Simulation summary

HSE06 on r2SCAN geometries predicts that an O atom (bonded to 4 In at 2.15 to 2.39 Å) in amorphous 4:1:1 indium-gallium-zinc oxide (defect-free, quenched sample 4) (remark: such values missed their lab check; a learned potential made the glass) has a NQCC C_Q for ¹⁷O of 2.92 MHz.
HSE06 on r2SCAN geometries gives an O atom (bonded to 1 In, 1 Ga and 2 Zn; 3.46 Å from the defect) at an O vacancy (charge +2; the missing O was bonded to 3 In and 1 Zn; nearest metals In at 2.2 Å, In at 2.6 Å, Zn at 2.7 Å, In at 2.7 Å and In at 3.3 Å) in amorphous 2:1:1 indium-gallium-zinc oxide (remark: such values missed their lab check; a learned potential made the glass; includes a lasting rearrangement of the glass) a NQCC C_Q for ¹⁷O of 3.92 MHz.
r2SCAN meta-GGA predicts that an O atom (bonded to 1 In, 1 Ga and 2 Zn; 3.85 Å from the defect) at interstitial H (charge -1; as H on metal; nearest metals Ga at 1.8 Å, Zn at 1.8 Å, Zn at 2.0 Å, Ga at 2.7 Å and In at 3.5 Å) in InGaZnO4 (amorphous, quench rate = 270 K/ps) (remark: such values missed their lab check; a learned potential made the glass; usually not the lowest form at this charge) has a NQCC C_Q for ¹⁷O of -1.80 MHz and a ηQ of 0.57.
r2SCAN meta-GGA gives an O atom (bonded to 3 In at 2.03 to 2.11 Å) in amorphous In2O3 (a-In2O3) (defect-free, quenched sample 3) (remark: such values missed their lab check; a learned potential made the glass) a NQCC C_Q for ¹⁷O of 5.58 MHz and a ηQ of 0.22.